crystal	space group	system	method	calculated minimum vertical band gap [eV]	measured
YAl3O6	R3	-	HSE06@PBE	7.115	-
chalcopyrite copper gallium diselenide	-	under 4 GPa pressure	HSE06	1.532	CuGaSe2 (chalcopyrite, I-42d) at ambient pressure: band gap 1.68 eV
KYZr$_{2}$O$_{6}$	P4/mmm, tetragonal	-	WC	2.928	-
InSe (indium monoselenide)	-	2D form, both in-plane lattice constants changed by +2%	LDA	1.885	-
Al$_{2}$AsP	P$\bar{4}$m2, tetragonal	-1.5% strain along the [110] axis, no transverse cell relaxation	HSE06	2.202	-
ZnO	F-43m	-	PBE0@PBE	3.160	band gap 3.27 eV (zinc blende)
AlN	-	sheet	PBE	3.617	-
Ga$_{5}$Al$_{3}$As$_{8}$	P3m1, trigonal	P3m1 ordering, 25% unlike pairs	HSE06@PBE	1.269	-